| Compound | Symmetry | Method | Result |
|---|---|---|---|
| rock-salt TiN | Fm-3m | phonons alone in r²SCAN, at 300 K | mean free path of electrons at 300 K in r2SCAN, with any correction for spin-orbit coupling 3.8 nm; phonon-limited resistivity at 300 K in r2SCAN, with any correction for spin-orbit coupling 16.48 μΩ cm |
| rhombohedral Cr3InZn2S8 | #166 | HSE06, on the structure from r²SCAN | electronic permittivity 7.13 |